CdNO₃Br in Pna2₁, orthorhombic by r2SCAN+rVV10 → decomposition energy ΔE_d (compound minus competing phases) 34 meV/atom